Computed values

r2SCAN predicts that a (001)-oriented surface of baryte (BaSO4) (7.1 Å thin film) has an ionization potential of 7.00 eV.

LAK gives YMg6Ca (space group P4/mmm) a near-Fermi-level density of states (DOS, window half-width ≈ 0.4 eV) of 0.641 states/eV per atom.

r2SCAN gives neutral antisite iridium on the cobalt sublattice (Ir_Co) (next to 12 Co) in Co7Ir (space group Fm-3m) (supercell size: 32 atoms) an average outward displacement of the defect's nearest neighbors of 0.039 Å and a maximum host-atom displacement Δr_max of 0.039 Å.

r2SCAN gives the (001) surface of GaMoO4F (space group P4/nmm) (8.0 Å film) a surface energy per unit area of 0.31 J/m2.

PBEsol predicts that Ta15Pb2O32 (space group R-3) has a near-Fermi-level density of states (DOS, window half-width ≈ 0.4 eV) of 0.176 states/eV per atom and a maximum zone-centre vibrational frequency of the computational cell of 895.5 cm-1.

r2SCAN predicts that the MoTi5 (110) surface (space group P-1) (5.3 Å thin film) has an E_vac − EF of 3.78 eV.

r2SCAN+rVV10 gives the W8Nb2Ta (100) surface (space group C2/m) (7.8 Å thin film) an E_vac − EF of 3.98 eV.

PBEsol predicts that the ZnRh2Sr (10-10) surface (space group R-3m) (7.6 Å thin film) has an E_vac − EF of 3.83 eV.

r2SCAN predicts that WSnZnO6 (space group P-31c) has a volume per atom of 11.2 Å³/atom.

PBEsol+DMFT predicts that Cu3Ag2F8 (space group C2/m) has a computed energy gap of 2.94 eV.

PBEsol gives a neutral platinum vacancy (V_Pt) in Cu6PdPt (space group P4/mmm) (supercell size: 32 atoms) a near-Fermi-level density of states (DOS, window half-width ≈ 0.4 eV) of 0.394 states/eV per atom.

HSE06 predicts that Ti5CN4 (space group I4/mmm) (remark: doubtful: it includes the strain energy of another functional's geometry) has a formation energy per atom of -1.70 eV/atom.

vdW-DF-C09 predicts that the Al4RuMo (100) surface (space group Cmmm) (6.8 Å thin film) (remark: doubtful: it includes the strain energy of another functional's geometry) has a surface energy per unit area of 2.03 J/m2.

HISS predicts that L21 Co2MnSi (remark: doubtful: the average over energy may be far from the value at the Fermi level itself, and can even change the other way) has a spin polarization near the Fermi level of -5.32 %.

HSE12 gives the (11-20) surface of BaOsFeO6 (space group P312) (7.6 Å film) (remark: doubtful: this k-mesh is coarse for a metal) an ionization potential of 6.29 eV.

GAM predicts that Sn substituting for Ga in Sc2Ni4GaGe3 (space group P-4m2) (1 in 4) has a near-Fermi-level density of states (DOS, window half-width ≈ 0.4 eV) of 0.632 states/eV per atom.

HSE06 predicts that cadmium replacing silver (Cd_Ag) in Al3AgAs2Te2 (space group P-4m2) (sublattice concentration 1/4) (remark: doubtful: it includes the strain energy of another functional's geometry) has an energy of substitution of 0.95 eV.

HSE06 predicts that the In3Ag7 (100) surface (space group C2/m) (7.3 Å thin film) has an E_vac − EF of 4.25 eV.

r2SCAN+rVV10 gives a neutral Cr-on-Ag antisite in Ag2Cr3TaS8 (space group R-3m) (28-atom cell) a total spin moment ms of the cell of 23 μ_B and a maximum local spin moment of 3.601 μ_B.

r2SCAN gives germanium replacing indium (Ge_In) in InCu2Rh (space group P4/mmm) (sublattice concentration 1/8) a near-Fermi-level density of states (DOS, window half-width ≈ 0.4 eV) of 0.269 states/eV per atom.

PET-MAD-S 1.6 (machine-learned potential) predicts that HfCu2Se3 (space group P21/m) has a volume per atom of 21.3 Å³/atom.

r2SCAN gives a neutral zirconium vacancy (V_Zr) (site 1 of 3) in WZr3HfC5 (space group R3m) (supercell size: 30 atoms) a near-Fermi-level density of states (DOS, window half-width ≈ 0.4 eV) of 0.376 states/eV per atom.

r2SCAN gives the BiNi2LaAs (100) surface (space group P4/nmm) (6.6 Å thin film) (remark: doubtful: the cells may differ in a second way, such as a distortion that only some of them made, so their differences needn't come from the stated change) a surface energy per unit area of 0.91 J/m2.

PBEsol gives a neutral O vacancy (site 2 of 8) in Sr3CaSn4O12 (space group Pm) (40-atom cell) (remark: doubtful) a computed maximum bandgap in the neighbourhood of the Fermi energy of 1.091 eV.

HSE06 predicts that the ZrHf2Sc8 (110) surface (space group P-1) (8.6 Å thin film) has a near-Fermi-level density of states (DOS, window half-width ≈ 0.2 eV) of 1.084 states/eV per atom.

HSE06 gives lead replacing gallium (Pb_Ga) in GaPdRhTi (space group I-4m2) (sublattice concentration 1/8) an energy of substitution of 1.98 eV.

HSE06 predicts that Sn substituting for V (site 1 of 2) in SrNb2V2O11 (space group Cm) (1 in 4) has an energy of substitution of 6.72 eV.

HSE06 gives a (100) film of NbIr2Cu (about 8 Å thick ({110} on the underlying tetragonal axes), with Pd for the outermost Cu) an E_vac − EF of 4.71 eV.

vdW-DF-cx predicts that the AlRh2Mo (110) surface (space group P4/mmm) (6.0 Å thin film) (remark: doubtful: it includes the strain energy of another functional's geometry) has a surface energy per unit area of 2.91 J/m2.

r2SCAN gives the Ni2Mo (10-11) surface (space group P6/mmm) (10.2 Å thin film) an average nearest-neighbor distance of 2.395 Å, a film thickness measured between the outermost atomic centers of 8.713 Å and a shortest nearest-neighbor distance of 2.334 Å.

PBEsol gives the Cu5Pt4 (001) surface (space group I4/mmm) (5.7 Å thin film) a surface energy per unit area of 2.15 J/m2.

SCAN predicts that ordered CoAl0.5Ga1.5 (space group Pn-3m) has a near-Fermi-level density of states (DOS, window half-width ≈ 0.4 eV) of 0.597 states/eV per atom.